Calculated properties

DFT-r2SCAN predicts that the (1 0 0) surface of Fe3In3Sn4 (Im-3m) has a surface energy σ of 0.77 J m-2.
r2SCAN+rVV10 predicts that the (3 2 -1) surface of ZrCl4 (zirconium(IV) chloride) (P2/c) has a surface energy σ of 0.17 J m-2.
DFT-r2SCAN gives the (0001) surface of Mg2FePtO6 (R3) (remark: may be polar) a surface energy σ of 1.02 J m-2.
DFT-r2SCAN predicts that the (11-20) surface of BaZrSi3O9 (P-6c2) has a surface energy σ of 1.45 J m-2.
DFT-r2SCAN predicts that the (1 0 3) surface of MnCo2Ga3 (P4/mmm) has a surface energy σ of 1.35 J m-2.
DFT-r2SCAN gives the (1 2 0) surface of Co2C (dicobalt carbide) (Pnnm) a surface energy σ of 2.26 J m-2.
r2SCAN+U gives the (010) surface of CaLaCrTiO6 (Pc) a surface energy σ of 1.41 J m-2.
DFT-r2SCAN gives the (1 0 3) surface of LaTi2Rh2 (I4/mmm) a surface energy σ of 1.54 J m-2.
DFT-r2SCAN predicts that the (101) surface of ScCuSi (Pnma) has a surface energy σ of 1.51 J m-2.
DFT-r2SCAN gives the (10-10) surface of Mn3Fe2Si3 (P63/mcm) a surface energy σ of 2.05 J m-2.
DFT-r2SCAN gives the (3 2 1) surface of BaLa2S4 (I-42d) a surface energy σ of 0.65 J m-2.
DFT-r2SCAN gives the (0 2 1) surface of Hf2Ni3Ga5 (Cmc21) (non-spin-polarized) a surface energy σ of 1.76 J m-2.